First-principles data

[r2SCAN] Al₈SbAs₇ (F-43m), Pd_Al, ordered alloy, 16e Wyckoff site, mixed As3Sb1 coordination shell, average bond length 2.49 Å (remark: this charge state isn't settled): Pd–As nearest-neighbour bond length for charge -1 = 2.44 angstrom, displacement of Pd from the lattice site in charge state -1 = 0.22 angstrom
[r2SCAN] indium aluminum arsenide (InAl₃As₄) (P-43m), Pd_Al, chemically ordered alloy (remark: this charge state isn't settled): Pd–As nearest-neighbour bond length for charge -1 = 2.48 angstrom, displacement of Pd from the lattice site in charge state -1 = 0.05 angstrom